According to GGA-PBEsol, a 5-atom Pd cluster on bare rutile TiO2(110) (lowest form found, unreacted with the surface) (remark: the same calculation in r2SCAN+rVV10 missed its lab check; depends on the slab's thickness) has a binding energy per atom relative to isolated adatoms (positive = bound) of 1.12 eV, a detachment energy of one atom to an isolated adatom of 1.80 eV, a formation energy per atom relative to the bulk metal of 1.47 eV, a per-atom atomization energy of the supported cluster, to free atoms and the bare surface of 2.98 eV and a splitting energy into 3-atom + 2-atom adsorbed clusters of 2.68 eV.

At the r²SCAN+rVV10 level, the band of the antisymmetric C-H stretch of CH3 bonded to Hf (2 modes per cell) at the reacting site after the step O-H* + HfCp2Me2 → O-Hf(C5H5)2Me* + CH4 on Q³ α-cristobalite SiO2(101) surface (4.9 SiOH nm⁻²) (1.6 nm² supercell) (remark: the product may have lower forms) shows an average bond length for the stretching mode of 1.097 Å and a longitudinal Cartesian force constant between the bonded atoms of 29.5 eV/Å².

According to PBEsol on HSE06 geometries, S on O's site next to Ti on Hf's site in monoclinic HfO2 (space group P21/c) (charge -2, spin 1, on the O site with 3 Hf at a mean 2.08 Å, about C1 symmetry, nucleus: O with 2 Hf at 1.99 to 2.03 Å and 1 Ti at 2.19 Å, 2.19 Å from the atom with the most spin) has an a_iso(¹⁷O) of 2.07 MHz, a ¹⁷O anisotropic hfi parameter (A∥ − a)/2 of -0.56 MHz, a ¹⁷O NQCC of 1.02 MHz and an integrated spin magnetization in the atom's Voronoi volume of 0.034 electrons.

According to r²SCAN, interfacial Pb at coincident Mo(001)/TiN(001) (most stable solute position, Γ = 1/0.79 atoms/nm², 8:9 interface supercell, twisted by 45°, TiN lattice strained -0.7% and -0.7%) (remark: an idealized interface, with no sites tried inside the TiN) has a shortest Pb–Ti interatomic distance involving the solute of 2.77 Å, a shortest Pb–Mo interatomic distance involving the solute of 2.81 Å, a shortest Pb–N interatomic distance involving the solute of 3.31 Å, a Bader charge of the Pb solute of -0.56 e and a site volume of the Pb solute from Voronoi tessellation of 18.1 Å³.